## amorphous InGaZnO₄ cooled from the melt at 3 K/ps, Ga atom (bonded to 4 O; 3.87 Å from the defect) at an O vacancy (charge 0; the missing O was bonded to 2 In, 1 Ga and 1 Zn; nearest metals Zn at 1.5 Å, In at 1.9 Å, Ga at 2.1 Å, In at 3.0 Å and Ga at 3.6 Å)
r2SCAN results
remark: such values missed their lab check; a learned potential made the glass; includes a lasting rearrangement of the glass
quadrupole coupling C_Q of ⁷¹Ga: 31.1 MHz
field-gradient asymmetry η: 0.59

## amorphous Ga2O3, Ga atom (bonded to 4 O; to 5 O without the defect; 3.41 Å from the defect) at an O vacancy (charge 0; the missing O was bonded to 3 Ga; nearest metals Ga at 1.3 Å, Ga at 1.8 Å, Ga at 1.9 Å, Ga at 3.2 Å and Ga at 3.4 Å)
LAK on r²SCAN geometries results
remark: such values missed their lab check; a learned potential made the glass; includes a lasting rearrangement of the glass; the sign means little, as η is near 1
quadrupole coupling C_Q of ⁷¹Ga: -20.2 MHz